DFT results

* Ga2Mg3S6 [R3], temperature: 600: r2SCAN largest eigenvalue of κ_lat (r2SCAN, phonon BTE, T = 600 K) 2.96 W/(m K), κ_L (avg., isotopically pure, 600 K, r2SCAN-BTE) 2.96 W/(m K), four-phonon contribution to the total scattering rate of heat-carrying phonons at 600 K (BTE, r2SCAN) 14.1 %, thermal-conductivity-weighted median phonon mean free path at 600 K from r2SCAN BTE calculations 40.8 nm, lattice contribution to the thermal conductivity along a at 600 K (Boltzmann transport, r2SCAN functional) 2.96 W/(m K), r2SCAN lattice thermal conductivity κ_L in the b direction at 600 K from the phonon Boltzmann equation 2.96 W/(m K)
* (10-11) ZnRh3Sr2 surface [R-3m]: r2SCAN WF 2.38 eV
* (412) PtSrSi surface [P213]: r²SCAN+rVV10 surface energy σ 1.38 J/m²
* PbSrGeO4 [P212121]: HSE06 calculated smallest direct band-gap energy E_g,dir 4.87 eV, bandgap calculated with spin–orbit coupling (SOC) 4.52 eV, density ρ 6.46 g/cm^3, E_compound − E_competing phases -4 meV per atom
* HgBiCs2I6 [P21/c]: r²SCAN+rVV10 density ρ 5.28 g/cm^3, E_compound − E_competing phases 54 meV per atom, atomisation energy per atom 2.32 eV/atom, density of states at the Fermi level 0.24 per eV per atom
* MnGdSi [P4/nmm]: r2SCAN (remark: the magnetic order is undecided) net magnetization 2.62 μ_B/atom; vs experiment: saturation moment per atom = 1.7 μB (PbFCl type, 77 K, magnetisation)
* β-ZnC2O4: HSE06 calculated E_g 5.18 eV
* zinc-blende InP [F-43m]: B3LYP net magnetization 0.00 μ_B/atom
* Y2CTe [P63/mmc]: r2SCAN thermal-conductivity-weighted median phonon mean free path at 300 K from r2SCAN BTE calculations 16.3 nm, four-phonon contribution to the total scattering rate of heat-carrying phonons at 300 K (BTE, r2SCAN) 7.0 %
* SrYCuTe3 [Cmcm]: r²SCAN+rVV10 heat of formation -1.42 eV/atom
* Sn5Te6 [C2/m]: HSE06 calculated E_g 0.00 eV
* Cr2SiO4 [Fddd]: r²SCAN+U Λ_50 (r2SCAN+U phonon BTE, 300 K) 46.7 nm, Γ_4ph/Γ_total of heat-carrying phonons at 300 K (r2SCAN+U, BTE) 13.3 %
* Mn3NaCl8 [C2/m]: r²SCANh calculated E_g 0.92 eV
* GeSb2Te4 [R3m]: HSE06 calculated smallest direct band-gap energy E_g,dir 0.43 eV
* monoclinic Ga2S3: r2SCAN largest eigenvalue of κ_lat (r2SCAN, phonon BTE, T = 300 K) 10.74 W/(m K)
* Ba4LaO5 [I4]: Meep, on r²SCAN extinction ratio of the wire grid at 365 nm 0.4 dB, optical transmission through the wire-grid polarizer (WGP) at 365 nm 95 %
* Co2KN2 [I4/mcm]: r²SCAN+rVV10 calculated E_g 0.00 eV
* (001) YSbS3 surface [P21/m]: r²SCAN+D4 surface energy σ 0.12 J/m²
* ZrSc2O5 [Pnma]: G0W0 from r²SCAN (with r²SCAN's spin-orbit coupling added) minimum vertical band gap from one-shot GW with spin-orbit coupling 4.92 eV, calculated minimum direct gap minus fundamental gap from G0W0 with spin-orbit coupling 0.00 eV
* Ca3Pd2Ga2 [Pbcm]: r2SCAN avg. imaginary dielectric constant from band-to-band transitions (800–2500 nm) 43.5, volume-normalized absorption cross-section of a small spherical particle in water, averaged over λ = 700–1350 nm 4.1 μm² per μm³, volume-normalized absorption cross-section of a small spherical particle in water, averaged over λ = 400–700 nm 32.1 μm² per μm³
* (107) Ni4Tb3Si4 surface [Immm], no spin: r2SCAN WF 4.00 eV
* Al3Ca3N5 [P-1]: r2SCAN (remark: without LO-TO splitting) ω_max(Γ) 843 cm^-1
* BeCu2SiS4 [I-42m]: r²SCAN's bands fitted to HSE06's (with spin-orbit coupling) bandgap of the input band structure (HSE06 with SOC) 2.70 eV
* NiScGe [Pnma]: linear response in r²SCAN electron-phonon coupling constant λ 0.37